First-principles data

r2SCAN run on Hf2CTe (P63/mmc, No. 194) finished: formation energy from the elements = -0.94 eV/atom
r2SCAN+rVV10 run on BaCu2SnTe4 (P3121, No. 152), temperature: 300 finished: phonon thermal conductivity κph in the direction where it is highest, from the Boltzmann equation with r2SCAN at 300 K = 0.76 W/m·K, isotopically pure average lattice thermal conductivity at 300 K (r2SCAN, BTE) = 0.73 W/m·K, fractional four-phonon contribution to the inverse lifetime of heat-carrying phonons at 300 K from Boltzmann transport theory at the r2SCAN level = 11.7 %, cutoff MFP giving half of the total lattice thermal conductivity at 300 K by the BTE with the r2SCAN meta-GGA = 39.3 nm, κ_lat along the a axis at 300 K from the phonon Boltzmann equation in r2SCAN = 0.70 W/m·K, lattice contribution to the thermal conductivity along b at 300 K (Boltzmann transport, r2SCAN meta-GGA) = 0.70 W/m·K
r2SCAN+rVV10 run on Na4CoGa3O8 (R-3m, No. 166) finished: atomic volume = 9.9 Å3/atom
r2SCAN run on KAgZn2As2Se6 (I222, No. 23), temperature: 300 finished: lattice thermal conductivity along [001] at 300 K obtained by solving the BTE with r2SCAN force constants = 0.56 W/m·K
r2SCAN run on Li2RuSi3 (P63/mmc, No. 194), (21-30) surface finished: work function Φ = 3.99 eV
PBEsol run on CrTc2C2 (P63/mmc, No. 194), (20-21) surface, spin polarisation off finished: work function Φ = 4.91 eV
r2SCAN run on ErBiO4 (P2/c, No. 13), (1 1 -1) surface finished: specific surface energy = 0.94 J/m^2
HSE06 run on BeB2C4 (Cm, No. 8) finished: magnetic moment per atom = 0.00 Bohr magnetons per atom
r2SCAN, for the best-conducting or the mean polarisation run on Li3Pt2In3 (P-4m2), wavelength: 633, thickness: 10 (remark: above a zero of ε1 at 2.54 eV that is too damped to count) finished: energy ħω_pl of the lowest plasma resonance (highest-conductivity or mean polarisation) = 12.71 eV
r2SCAN run on Hf6PtPb (Pm-3) finished: elastic shear modulus = 58 GPa, modulus of elasticity in tension = 152 GPa
r2SCAN run on HfOSe (P213, No. 198), temperature: 300 finished: phonon thermal conductivity κph in the direction where it is highest, from the Boltzmann equation with r2SCAN at 300 K = 7.95 W/m·K, isotopically pure average lattice thermal conductivity at 300 K (r2SCAN, BTE) = 8.13 W/m·K, fractional four-phonon contribution to the inverse lifetime of heat-carrying phonons at 300 K from Boltzmann transport theory at the r2SCAN level = 3.0 %, cutoff MFP giving half of the total lattice thermal conductivity at 300 K by the BTE with the r2SCAN meta-GGA = 58.3 nm, κ_lat along the a axis at 300 K from the phonon Boltzmann equation in r2SCAN = 7.95 W/m·K, lattice contribution to the thermal conductivity along b at 300 K (Boltzmann transport, r2SCAN meta-GGA) = 7.95 W/m·K
r2SCAN run on K3TaNb2B6O18 (Pmn21, No. 31) finished: atomic volume = 13.5 Å3/atom
r2SCAN run on V3B7 (P6/m), spin-orbit: if heavy finished: logarithmic moment ω_log of the Eliashberg spectral function at the r2SCAN level, after any spin-orbit correction = 47.7 meV, λ⟨ω²⟩ (r2SCAN, with any SOC correction) = 590 meV²
PBEsol run on MgCuGe (F-43m, No. 216) finished: magnetic moment per atom = 0.00 Bohr magnetons per atom
Boltzmann equation in PET-MAD, on a structure that the potential relaxed and DFT didn't run on YTaRu4Sn2 (P4/mmm, No. 123), temperature: 300 (remark: without scattering by electrons) finished: κL along b at 300 K (BTE, MLIP) = 15.43 W/m·K, lattice thermal conductivity along [001] at 300 K obtained by solving the BTE with MLIP force constants = 10.11 W/m·K
Boltzmann equation in PET-MAD, on a structure that the potential relaxed and DFT didn't run on Na2AgAuO4 (P2/m, No. 10), temperature: 300 finished: direction-averaged lattice thermal conductivity at 300 K from the phonon BTE with a machine-learning interatomic potential = 13.50 W/m·K, BTE-calculated κ_latt in the direction of easiest heat flow at 300 K (ML interatomic potential) = 32.61 W/m·K, Boltzmann-transport lattice thermal conductivity κl along the poorest-conducting direction at 300 K from a machine-learned force field = 2.84 W/m·K, ratio of maximum to minimum directional lattice thermal conductivity at 300 K from the Boltzmann transport equation with a machine learning interatomic potential = 11.50, mean lattice contribution to the thermal conductivity at 300 K with all elements monoisotopic (Boltzmann equation, machine-learnt potential) = 13.55 W/m·K, MLIP-predicted mean relative line width of the phonon modes at 300 K from the Peierls-Boltzmann equation = 2.57 %
r2SCAN run on ordered In0.5Al0.5F3 (R-3, No. 148), temperature: 300 finished: lattice thermal conductivity along [001] at 300 K obtained by solving the BTE with r2SCAN force constants = 7.75 W/m·K
AMSET without the carriers' screening of phonons (r2SCAN's bands fitted to HSE06's, with spin-orbit coupling) run on CdZnSbAs (P212121, No. 19), temperature: 600, bands: hse06, carriers: holes, doping: 19 finished: p-type Seebeck coefficient S (10¹⁹ cm⁻³, 600 K, AMSET) = 241 μV K⁻¹, AMSET power factor S²σ at optimal hole doping at 600 K = 18.3 μW/(cm K²), maximum p-type power factor along the best axis at 600 K from AMSET = 23.9 μW/(cm K²), best-to-worst-axis S²σ ratio at 600 K from AMSET, at the hole concentration that maximises the best-axis S²σ = 1.6, p-type zT_max at 600 K for an assumed κ_lat = 0.57
rev-vdW-DF2 run on GeCOF6 (P1) finished: density = 2.59 g/cm^3, signed distance to the hull of all other phases (positive above) = 57 meV/atom
r2SCAN run on chalcopyrite CuAlTe2 finished: density = 5.21 g/cm^3, signed distance to the hull of all other phases (positive above) = -34 meV/atom [lab value: density 5.5 g/cm³ (chalcopyrite)]
r2SCAN run on Mn6MoO12 (R-3) finished: calculated E_gap = 0.67 eV
r2SCAN run on Bi2ZnO6 (P42/mnm, No. 136), temperature: 300, grain: 50 (remark: without scattering by electrons) finished: phonon thermal conductivity κph in the direction where it is highest, from the Boltzmann equation with r2SCAN at 300 K = 7.94 W/m·K, isotopically pure average lattice thermal conductivity at 300 K (r2SCAN, BTE) = 7.89 W/m·K, κ_lat along the a axis at 300 K from the phonon Boltzmann equation in r2SCAN = 7.94 W/m·K, lattice contribution to the thermal conductivity along b at 300 K (Boltzmann transport, r2SCAN meta-GGA) = 7.94 W/m·K, lattice thermal conductivity along [001] at 300 K obtained by solving the BTE with r2SCAN force constants = 7.67 W/m·K
r2SCAN run on PaNi3 (P63/mmc) finished: bulk modulus B0 = 179 GPa
r2SCAN run on fluorite-type PtAl2 finished: elastic shear modulus = 44 GPa, modulus of elasticity in tension = 121 GPa